DFT results

Within r²SCAN, harmonic, BaAg₂GeS₄ (I4̄2m) (element: Ag) is found to have a lowest zone-center optical phonon frequency from r2SCAN (imaginary modes shown as negative) of -12 cm⁻¹, a maximum Γ-point phonon frequency ω_max (r²SCAN, no non-analytic term correction) of 389 cm⁻¹, a min. cell-doubling phonon freq. (r2SCAN, imaginary as negative) of 20 cm⁻¹, a r2SCAN most negative phonon frequency (0 if no imaginary modes) of -12 cm⁻¹ and a phonon cutoff frequency from r2SCAN of 409 cm⁻¹.
Within DFT (r2SCAN), Na2CdSiO4 (Pc) is found to have an average volume per atom of 13.7 Å³/atom.
NiAs-type ScTe (P6₃/mmc) was studied in r²SCAN+rVV10, where its net magnetic moment μ equals 0.00 μ_B/atom.
Na₂Sn₂O₃ (Pmc2₁) was studied in DFT (r2SCAN), where its mass density equals 4.43 g/cc, its ΔE vs. competing phases equals 149 meV per atom and its E_coh equals 3.96 eV per atom.
Within DFT-PBEsol, copper containing trace thallium at 300 °C under an applied −0.5 GPa (remark: positive pressure is hydrostatic tension) is found to have a solute relaxation volume (ΔV_rel) of 11.5 Å³ and an attempt rate of 2.31 THz.
Within DFT-PBEsol, Nd₄CdS₅F₄ (P4/nmm) is found to have a formation enthalpy of -2.68 eV per atom.
PtIn (P6/mmm) was studied in DFT-PBE, where its mass density equals 12.17 g/cc, its E_coh equals 4.42 eV per atom and its Fermi-level density of states equals 0.28 per eV per atom.
Within DFT-PBEsol, HfN on nitride planes Al·Al·Al·Al·Al·Al·Al·Al·Al·Al·Al·Al·Al·Al on GaN at −1.8% strain, In in channel plane 4 (remark: planes in order from the GaN) is found to have a mean barrier height ⟨ΦB⟩ of 1.33 eV, a minimum intralayer buckling δ_min of the nitride planes of 0.58 Å, a two-dimensional electron gas (2DEG) depth of 7.60 Å and an intersubband spacing of 1.07 eV.
Within DFT (r2SCAN), CaThGe3 (Immm) is found to have a calculated band-gap energy of 0.00 eV.
Within VASP (PBEsol with hybrid band edges), SnSe, doped with 10^18.6 cm⁻³ Na, grown at 300 °C with anion share 1 (remark: an upper limit) is found to have a log10(compensating charge concentration [cm^-3]) of 12.
SnS₂ (Fd3̄m) was studied in HSE06+D3, where its average volume per atom equals 22.3 Å³/atom.
The (10-10) surface of Y5Pb3 (P63/mcm) was studied in DFT-PBE, where its WF equals 4.12 eV.
AgMg2InTe4 (Pc) was studied in DFT (r2SCAN), where its formation enthalpy equals -0.70 eV per atom.
Within r²SCAN+rVV10, OsSi₄P₄ (P1) is found to have an average volume per atom of 16.8 Å³/atom.
Th₃SnB (Pm3̄m) was studied in r²SCAN+rVV10, where its mass density equals 9.98 g/cc, its ΔE vs. competing phases equals 206 meV per atom, its E_coh equals 6.04 eV per atom and its Fermi-level density of states equals 0.80 per eV per atom.
Within HSE06 defect energies in mass action, WSe₂:As (N_As = 10^19.85 cm⁻³, T_growth = 600 °C, anion share = 0.15) (remark: in holes, at the solubility limit) is found to have a log10 doping limit (cm⁻³) of 17.67.